HSE12s+SOC predicts that a (10-10)-oriented surface of Na3Bi intermetallic in P-3c1, trigonal (13.5 Å thick) (remark: doubtful: it includes the strain energy of another functional's geometry) has a surface energy per unit area of 0.36 J m⁻².

DFT-LDA gives a (10-10)-oriented surface of scandium manganese arsenide (Sc6MnAs2) in P-62m, hexagonal (12.5 Å thick) (remark: doubtful: it includes the strain energy of another functional's geometry) a surface energy per unit area of 1.25 J m⁻².

GGA-PBEsol predicts that a (001)-oriented surface of MgFe4Sn6 intermetallic in I-42m, tetragonal (9.5 Å thick) has a surface energy per unit area of 1.12 J m⁻².

WC gives a (11-20)-oriented surface of platinum iron oxide (PtFeO2) in R-3m, rhombohedral (8.3 Å thick) (remark: doubtful: it includes the strain energy of another functional's geometry) a surface energy per unit area of 1.36 J m⁻².

GGA-PBEsol predicts that a (110)-oriented surface of LaY3In2 intermetallic in Pmc21, orthorhombic (4.7 Å thick) has a surface energy per unit area of 1.17 J m⁻².

GGA-PBEsol predicts that the (11-20) surface of CaHgI2 in R-3m (19.7 Å film) has a surface energy per unit area of 0.21 J m⁻².

r2SCAN+D3(BJ)-ATM gives the (010) surface of Ag2GeTe3 in Cmc21 (11.4 Å film) a surface energy per unit area of 0.28 J m⁻².

HISS gives a (110)-oriented surface of NbPt2 intermetallic in Immm, orthorhombic (11.4 Å thick) (remark: doubtful: it includes the strain energy of another functional's geometry) a surface energy per unit area of 2.23 J m⁻².

PET-OMat-S (machine-learned potential) predicts that a (100)-oriented surface of Mg3SSe2 in Immm, orthorhombic (5.7 Å thick) has a surface energy per unit area of 0.88 J m⁻².

r2SCAN+SOC predicts that the (110) surface of BaAu2InSn in P4/nmm (4.9 Å film) (remark: doubtful: it includes the strain energy of another functional's geometry) has a surface energy per unit area of 0.63 J m⁻².

EAM (force field) predicts that a (11-20)-oriented surface of CoPdNi2 intermetallic in R3m, rhombohedral (5.1 Å thick) has a surface energy per unit area of 1.87 J m⁻².

r²SCAN gives a (100)-oriented surface of Th2NSbO in I-4m2, tetragonal (12.0 Å thick) (remark: doubtful: it includes the strain energy of another functional's geometry) a surface energy per unit area of 1.49 J m⁻².